Computed values

r2SCAN+rVV10 gives a Ti atom (in C2H7O3Ti; bonded to 3 O, and to 2 O of the surface) of the adsorbed product of the step O-Ti(OMe)3* + H2O → O-Ti(OH)(OMe)2* + MeOH (earlier: Ti(OMe)4 monomer binds at O-H and loses OMe as MeOH) on hydroxylated anatase TiO2(001), with 4.7 terminal OH per nm² (coverage 0.78 per nm²) (remark: the real surface's full reconstruction is left out; the product may have lower forms) a minimum Ti–O bond length of 1.79 Å, a Ti-O bond length (max) of 1.96 Å, a minimum adsorbate–substrate bond length d(Ti–O) of 1.87 Å, a d_max(Ti–O) to the surface of 1.99 Å and a vertical position with respect to the top non-H surface atom prior to adsorption of 0.8 Å.